Crystal; Symmetry; System; Theory; Remark; Result
CaAu7; Fm-3m; neutral Ca-on-Au antisite defect (next to 12 Au), simulation box of 32 atoms; optB88-vdW; -; density of states within about 0.4 eV of the Fermi level 0.325 states/eV per atom
Cr15Co; Pm-3m; -; r2SCAN; doubtful; "density of states within about 0.4 eV of the Fermi level 0.348 states/eV per atom; spin polarisation near the Fermi level 62.98 %; largest spin moment on one atom 2.622 μB"
Ta3Ge2; P4/mbm; -; r2SCAN+D3(BJ)-ATM; -; density of states within about 0.4 eV of the Fermi level 0.463 states/eV per atom
A15 V3Co; -; -; HSE06; -; density of states within about 0.4 eV of the Fermi level 0.549 states/eV per atom
L12 Ni3Ge; -; Be atom occupying a Ge lattice site, sublattice concentration 1/8; optPBE-vdW; -; "density of states within about 0.4 eV of the Fermi level 0.828 states/eV per atom; spin polarisation near the Fermi level -2.22 %; net spin moment of the cell 0.459 μB; largest spin moment on one atom 0.024 μB"
Ca2Ir4Ga3Al; P-4m2; neutral missing Ca atom, simulation box of 30 atoms; optB88-vdW; -; density of states within about 0.4 eV of the Fermi level 0.426 states/eV per atom
Y3Rh2AuIn3; P-62m; Cd substituting for In, 5.56% Cd; WC; -; density of states within about 0.4 eV of the Fermi level 0.637 states/eV per atom
Ta2Pd4Hg3; C2/m; -; r2SCAN; -; density of states within about 0.4 eV of the Fermi level 0.623 states/eV per atom
Mg14ZnSi; P-6m2; neutral Mg vacancy (next to 10 Mg, 1 Si and 1 Zn), 32-atom cell; HISS; -; density of states within about 0.4 eV of the Fermi level 0.333 states/eV per atom
TaPd; P4/nmm; Ca atom occupying a Pd lattice site, sublattice concentration 1/16; HSE06; -; density of states within about 0.4 eV of the Fermi level 0.527 states/eV per atom
RuCoGaSi; F-43m; -; HSE06; -; density of states within about 0.4 eV of the Fermi level 0.292 states/eV per atom
Y3PdIn5; P31m; neutral Y-on-In antisite (9-fold site), 27-atom cell; HSE06; -; density of states within about 0.4 eV of the Fermi level 0.368 states/eV per atom
Mo2Al; P-3m1; neutral Mo vacancy, 27-atom cell; HSE06; -; density of states within about 0.4 eV of the Fermi level 0.404 states/eV per atom
Ag3AuCu2Ga4; Amm2; -; BEEF-vdW; -; density of states within about 0.4 eV of the Fermi level 0.297 states/eV per atom
W3B; Cmcm; -; BLYP; -; density of states within about 0.4 eV of the Fermi level 0.545 states/eV per atom
Cd3SnS4; P4/mmm; -; optB88-vdW; -; density of states within about 0.4 eV of the Fermi level 0.126 states/eV per atom
Ca2Rh3Al; R-3m; Zn atom occupying an Al lattice site, sublattice concentration 1/4; HSE12s; -; density of states within about 0.4 eV of the Fermi level 0.395 states/eV per atom
HfRh2Ag; P4/mmm; -; HSE06; -; density of states within about 0.4 eV of the Fermi level 0.584 states/eV per atom
Hf6NiSi2; P-62m; Ge atom occupying a Si lattice site, sublattice concentration 1/6; r2SCAN+SOC; -; density of states within about 0.4 eV of the Fermi level 0.795 states/eV per atom
Co3In2O8; C2/m; -; LDA; -; "density of states within about 0.4 eV of the Fermi level 0.648 states/eV per atom; spin polarisation near the Fermi level -29.87 %"
Cr23C6; Fm-3m; Au atom occupying a Cr lattice site (4-fold site), sublattice concentration 1/23; HSE06; -; density of states within about 0.4 eV of the Fermi level 0.525 states/eV per atom
Ba2Sr6Au; Fm-3m; neutral Ba interstitial, 36-atom cell; HSE12s; -; density of states within about 0.4 eV of the Fermi level 1.064 states/eV per atom
discandium carbide; P-3m1; Ge atom occupying a C lattice site, x_Ge = 25%; r2SCAN; -; density of states within about 0.4 eV of the Fermi level 0.818 states/eV per atom
PdNi4In; F-43m; Al substituting for In, 1 in 4; PBEsol; -; density of states within about 0.4 eV of the Fermi level 1.151 states/eV per atom